DFT results

According to r²SCAN+rVV10, ordered LaSe0.5S0.5 (space group Pmmn, No. 59) has an unscreened plasma energy of the conduction electrons of 5.01 eV, a smallest eigenvalue of the unscreened plasma frequency tensor of 4.45 eV, a lowest plasmon energy of 11.68 eV, a quasi-static Q_LSPR (−ε1/ε2) at 633 nm of 1.1, a solar absorptance at zero transmittance of 40 % and a luminous transmittance of a 10 nm thick film of 75 %. At the r²SCAN+rVV10 level, ScTa2S6 (space group C2/m, No. 12) shows an unscreened plasma energy of the conduction electrons of 2.70 eV, a smallest eigenvalue of the unscreened plasma frequency tensor of 0.88 eV, a lowest plasmon energy of 20.75 eV, a solar absorptance at zero transmittance of 66 %, a luminous transmittance of a 10 nm thick film of 39 % and a width of the hyperbolic frequency range of 0.60 eV. At the DFT-r2SCAN level, Ba8IrPd3 (space group C222, No. 21) shows an interstitial electron count per f.u. of 0.29. At the DFT-r2SCAN level, the 119Sn Mössbauer spectrum of Sr2SnS5 (space group P21212) shows a chemical isomer shift of tin relative to SnO2 or CaSnO3 of 1.32 mm/s, a ΔEQ(Sn) of 1.33 mm/s, a Vzz(Sn) of -15.7 ×10²¹ V/m² and a quadrupole asymmetry parameter for tin of 0.35. At the DFT-r2SCAN level, Y5In2Ga2 (space group Cmce, No. 64) shows a 4s-projected electron count per Ga site in the occupied bands of 1.1, a barycentre of the filled part of the Ga 4s band referenced to the Fermi energy of -6.24 eV, a 4p-projected electron count per Ga site in the occupied bands of 2.6 and a barycentre of the filled part of the Ga 4p band referenced to the Fermi energy of -1.63 eV. At the DFT-r2SCAN level, Ag2BiO3 (space group Pnna, No. 52) shows a CIE L* of 50, an a* of 9, a CIELAB yellow-blue coordinate b* of -9 and a CIELAB chroma C* of 13. At the DFT-HSE06 level, Cu2RhBr6 (space group C2/m, No. 12) shows a magnitude of the largest Cu magnetic moment within atomic spheres of 0.30 μ_B. At the r²SCAN+U level, Ba2Co(SeO3)2Cl2 (space group Pnnm, No. 58) shows an energy above hull (E_hull) of 0.0 meV per atom and a calculated density of 4.71 g/cm3.